Simulation summary

At the optB88-vdW//rev-vdW-DF2 level, N(CH3)2-precovered (3.7 nm⁻²), Si-terminated Mo3Si(110) with adsorbed SiH2I2 (in-plane cell area 1.35 nm²) (remark: the same calculation in rev-vdW-DF2 missed its lab check on clean surfaces; the layer rearranges into a higher form than its reference, and a lower one may exist; the search may have missed a lower arrangement of the layer) shows an adsorption energy (negative if bound) of -1.28 eV.
At the r2SCAN+rVV10//rev-vdW-DF2 level, H2 on Ir(211) in the presence of preadsorbed EtCp (2.2 ligands/nm²) (in-plane cell area 1.82 nm²) (remark: the same calculation in rev-vdW-DF2 missed its lab check on clean surfaces) shows an adsorption energy (negative if bound) of -0.06 eV.
According to RPBE//rev-vdW-DF2, Cl_ad on the Si-terminated NbSi2(10-12) slab already bearing 3.9 N(CH3)2 adsorbates per nm² (in-plane cell area 1.53 nm²) (remark: the same calculation in rev-vdW-DF2 missed its lab check on clean surfaces; the surface itself rearranges) has an adsorption energy (negative if bound) of -2.77 eV and a change in adsorption energy from the clean surface (positive if weaker) of 0.46 eV.
According to rev-vdW-DF2, CH2CHNCCH2 on the Co/Si-terminated (110) surface of CoSi2 (remark: this method missed its lab check; the surface itself rearranges) has an adsorption energy (negative if bound) of -2.99 eV and a formation energy (against CH4(g), NH3(g) and H2(g)) of 4.06 eV.
According to optB88-vdW//rev-vdW-DF2, CH3OH adsorbed on a Ru(10-15) slab already carrying 1.2 chd per nm² (1.69 nm² cell, chd: 1,3-cyclohexadiene) (remark: the same calculation in rev-vdW-DF2 missed its lab check on clean surfaces) has an adsorption energy (negative if bound) of -0.85 eV.
According to r2SCAN+rVV10, Zr(NMe2)4 adsorbed on GaN(0001), with OH on three in four of the top Ga atoms and H2O on the rest (0.95 intact molecules per nm²) (remark: not checked against measurements; the slab has an unscreened polarization field; the surface is metastable, as it has a lower form; at best metastable, as a reacted form is lower in r2SCAN+rVV10) has an adsorption energy (negative if bound) of -1.27 eV.
At the r2SCAN+rVV10//rev-vdW-DF2 level, N2O adsorbed on Rh(111) precovered with 9.9 CO per nm² (1.01 nm² cell) (remark: the same calculation in rev-vdW-DF2 missed its lab check on clean surfaces; the slab's lower magnetic state isn't used) shows an adsorption energy (negative if bound) of -0.75 eV and a change in adsorption energy from the clean surface (positive if weaker) of 0.04 eV.
According to r2SCAN+rVV10//rev-vdW-DF2, Mo(C6H6)(CO)3 adsorbed on the Mo(110) surface precovered with 9.1 × 10^14 O atoms/cm² (in-plane cell area 1.75 nm²) (remark: the same calculation in rev-vdW-DF2 missed its lab check on clean surfaces) has an adsorption energy (negative if bound) of -4.99 eV.